DFT results

According to r²SCAN on HSE06 geometries, Mg on Si's site next to P on C's site in 4H-SiC [P63mc] (4H polytype, charge +2, spin 3/2, on the quasi-cubic site of C and the quasi-cubic site of Si, about C3v symmetry, nucleus: C with 4 Si at 1.85 to 1.89 Å, 2.97 Å from the atom with the most spin, mean of 6 alike) (remark: in a test radical the isotropic part was over 25% off the all-electron value) has an isotropic ¹³C hyperfine coupling a of 1.61 MHz and an axial ¹³C hyperfine coupling b (A∥ = a + 2b) of 0.91 MHz.
At the PBEsol on HSE06 geometries level, a substitutional nickel atom in cubic diamond (C) (charge -1, spin 3/2, about Td symmetry, nucleus: C with 4 C at 1.52 to 1.55 Å, 3.92 Å from the atom with the most spin, mean of 12 alike) shows an isotropic ¹³C hyperfine coupling a of 8.79 MHz, an axial ¹³C hyperfine coupling b (A∥ = a + 2b) of 1.11 MHz and a net spin on the atom (in its Voronoi cell) of 0.025 electrons.
At the PBEsol on HSE06 geometries level, silicon at the hafnium position next to carbon at the oxygen position in HfZrO4 [Pc] (polar orthorhombic phase, Hf and Zr in alternate (001) planes, charge +1, spin 1/2, on the O site with 2 Hf and 1 Zr at a mean 2.11 Å, about C1 symmetry, nucleus: C with 1 O at 1.44 Å, 1 Si at 1.85 Å and 1 Zr at 2.45 Å, part of the defect and with the most spin) shows an isotropic ¹³C hyperfine coupling a of 80.0 MHz, an axial ¹³C hyperfine coupling b (A∥ = a + 2b) of 63.6 MHz and a net spin on the atom (in its Voronoi cell) of 0.692 electrons.